First-principles data

We ran r2SCAN meta-GGA on the inner-shell 1s electrons of N atoms in epsilon-Co3N (reference: TiN, in space group 225) and found that its binding energy with respect to EF is 398.28 eV, its XPS chemical shift is 1.11 eV, its core-level binding energy shift due to initial-state effects is 1.44 eV and its final-state part of the XPS binding energy shift is -0.33 eV.
We ran r2SCAN meta-GGA on the Zr 3d core level of rock-salt ZrC (Fm-3m) (reference: zirconium, in space group 194) and found that its binding energy with respect to EF is 178.93 eV, its XPS chemical shift is 0.13 eV, its core-level binding energy shift due to initial-state effects is -0.73 eV and its final-state part of the XPS binding energy shift is 0.86 eV.
We ran HSE06 hybrid DFT on the inner-shell 3d5/2 electrons of Y atoms in YRh2Si2 (I4/mmm, no. 139) and found that its binding energy with respect to EF is 155.15 eV.
When the inner-shell 2p electrons of Al atoms in Rh2Al5 (P6_3/mmc, no. 194) (reference: aluminium, in space group 225) is calculated with r2SCAN meta-GGA, the binding energy with respect to EF is 72.86 eV, the XPS chemical shift is 0.16 eV, the core-level binding energy shift due to initial-state effects is -0.18 eV and the final-state part of the XPS binding energy shift is 0.35 eV.
We ran HSE06 hybrid DFT on the inner-shell 4f7/2 electrons of Bi atoms in pyrochlore Bi2Ir2O7 and found that its binding energy with respect to EF is 156.45 eV.
When the inner-shell 2p3/2 electrons of Si atoms in BaPtSi (P2_13, no. 198) is calculated with HSE06 hybrid DFT, the binding energy with respect to EF is 98.76 eV.
We ran HSE06 hybrid DFT on the inner-shell 1s electrons of C atoms in Ta4CN3 (Pm-3m, no. 221) and found that its binding energy with respect to EF is 283.00 eV.
We ran r2SCAN meta-GGA on the inner-shell 2p electrons of Fe atoms in B27 FeB (reference: LaFePO, in space group 129) and found that its binding energy with respect to EF is 707.60 eV, its XPS chemical shift is 0.80 eV, its core-level binding energy shift due to initial-state effects is 0.83 eV and its final-state part of the XPS binding energy shift is -0.03 eV.